{"formula": "α-cristobalite SiO2(101) with 4.9 single silanols per nm²", "case": "C atom (in C3MnO3; bonded to O and Mn; one of 3 alike) of the adsorbed product of the step O-H* + Mn(MeCp)(CO)3 → O-Mn(CO)3* + MeCpH, coverage 0.61 per nm²", "xc": "r2SCAN ΔSCF on r2SCAN+rVV10 geometries", "remark": "not checked against measurements; the product may have lower forms", "initial-state part of the C 1s shift (relative to C bonded to O and Mn in gaseous Mn(MeCp)(CO)3) [eV]": 0.68}
{"formula": "hydroxylated h-La2O3(0001) with 10.0 OH nm⁻²", "case": "C atom (in C6H18N3Ta; bonded to 3 H and N; one of 6 alike) of the adsorbed product of the step O-H* + O-Ta(NMe2)4* → (O)2Ta(NMe2)3* + HNMe2 (earlier: Ta(NMe2)5 binds at O-H and loses NMe2 as HNMe2), surface concentration Γ = 0.83 nm⁻²", "xc": "r2SCAN ΔSCF on r2SCAN+rVV10 geometries", "remark": "not checked against measurements; one of several forms of this termination; the surface is metastable, as it has a lower form; the product may have lower forms", "initial-state part of the C 1s shift (relative to C bonded to 3 H and N in gaseous Ta(NMe2)5) [eV]": -0.79}